Computed values

## monoclinic PtPdSe2S2 (space group P21/c)
DFT (PBE) results
calculated widest DOS gap near the Fermi level EF: 0.268 eV
calculated HOMO-LUMO gap: 0.268 eV

## GaAlPSb (space group P3m1), neutral P-on-Ga antisite, 36-atom cell
PBEsol0 results
calculated widest DOS gap near the Fermi level EF: 1.178 eV
calculated HOMO-LUMO gap: 1.178 eV

## trigonal W4SSe7 (space group P3m1), neutral selenium monovacancy (site 4 of 7), 36-atom supercell
optB88-vdW results
calculated widest DOS gap near the Fermi level EF: 0.786 eV
calculated HOMO-LUMO gap: 0.786 eV

## trigonal HfZrS3Se (space group P3m1)
DFT-LDA results
calculated widest DOS gap near the Fermi level EF: 0.355 eV
calculated HOMO-LUMO gap: 0.355 eV

## SnSi2 (space group C2/m), neutral Sn-on-Si antisite (next to 3 Si and 1 Sn), 36-atom cell
HSE06 hybrid DFT results
remark: doubtful: the step to a band edge, which was taken from another method's bands, may not hold here
calculated widest DOS gap near the Fermi level EF: 0.829 eV
calculated HOMO-LUMO gap: 0.829 eV

## T2-MgAl2C2, phosphorus dopant on a carbon site, 8.33% P-doped
HSE06 hybrid DFT results
calculated widest DOS gap near the Fermi level EF: 2.157 eV
calculated HOMO-LUMO gap: 0.000 eV
net spin magnetic moment per cell: 0.999 μ_B
largest atomic spin magnetic moment: 0.016 μ_B

## beta-Si3N4 (space group P63/m), O substituting for N (site 1 of 2), 1 in 16
DFT (PBE) results
calculated widest DOS gap near the Fermi level EF: 4.222 eV
calculated HOMO-LUMO gap: 0.000 eV
lab value: undoped Si3N4 (amorphous): band gap = 5.0 eV (approximate value)

## tetragonal B2Te5 (space group I4/m), antimony dopant on a tellurium site (4-fold site), sublattice concentration 1/20
DFT (PBEsol) results
remark: doubtful: the moment doesn't fit the electron count, so bands are partly filled on this k-mesh
calculated widest DOS gap near the Fermi level EF: 0.379 eV
calculated HOMO-LUMO gap: 0.000 eV